Formula, Space group, System, Method, Remark, Result, experiment
Mo1 Se4 Ta2 Te2, P3m1, [11-20] axis strained uniaxially by -3.6%, rVV10, -, N(E) within ~0.2 eV of E_F 0.627 states/eV per atom; total energy per atom referenced to zero strain 12.10 meV/atom; axial stress under uniaxial loading (tensile positive) -4.527 GPa, -
Mo1 Ru3 Si4, R3, -, HISS, -, calculated electronic band gap 0.0 eV, -
rhombohedral LaAlO3, R-3c, +2.25% shear strain between [1-100] and [11-20], r2SCAN0, -, calculated electronic band gap 6.2 eV, "unstrained LaAlO3 (perovskite, R-3c): band gap 5.6 eV"
Rh2 Ta1 Zn1, I4/mmm, -, GGA-PBEsol, without LO-TO splitting, top zone-centre optical mode 218 cm-1, -
Sn1 Ti3, Pm-3m, +0.8% isotropic strain within the (001) plane, BEEF-vdW, -, cell volume per atom 18 A^3/atom, -
Au2 Pd1 Sn1, R3m, -, GGA-PBEsol, -, N(E) within ~0.2 eV of E_F 0.412 states/eV per atom; average Fermi velocity 8.154 10⁵ m/s; C11 129.4 GPa; C12 132.3 GPa; C13 93.67 GPa; C33 134.4 GPa, -
At3 Ba4 H4 I1, I4mm, -, PET-MAD-S 1.6 (machine-learned potential), -, cell volume per atom 31 A^3/atom, -
Ge1 Mo1 Si1, P3212, +0.75% isotropic strain within the (0001) plane, HISS, -, cell volume per atom 14 A^3/atom, -
rhombohedral indium zinc sulfide, R3m, +1.5% isotropic strain within the (0001) plane, rVV10, -, lowest zone-center optical phonon frequency (negative if imaginary) 31.96 cm-1, -
Ag2 Pd1 Y3, C2/m, -, LDA (VWN), -, N(E) within ~0.4 eV of E_F 0.741 states/eV per atom, -
In1 Mg2 Ta1, P4/mmm, with the lattice vectors of Mg2HfIn, GGA-PBEsol, -, ρλ figure of merit for basal-plane transport 21.05 10⁻¹⁶ Ω m²; out-of-plane (c-axis) ρλ product 19.34 10⁻¹⁶ Ω m², -
MgLa2GaN, P4/mmm, -, SevenNet-l3i5 (machine-learned potential), -, C44 34.12 GPa; ν_VRH 0.322; longitudinal sound velocity v_l (polycrystalline) 4.337 km s⁻¹; polycrystalline shear wave velocity 2.220 km s⁻¹; θ_D^el 260.8 K, -